Computed values

DFT (PBEsol) predicts that Cd2Zn3S3Se2 (R3m) has a calculated band gap of 0.72 eV.
HSE06 hybrid DFT predicts that Au3Ag (Cmmm) has a calculated band gap of 0.00 eV.
r²SCAN+rVV10 gives NaRhF6 (R-3) a calculated band gap of 0.00 eV.
DFT-LDA gives RhCu5 (Cmmm) (shear strain of +3.6% between the [100] and [001] directions) a calculated band gap of 0.00 eV.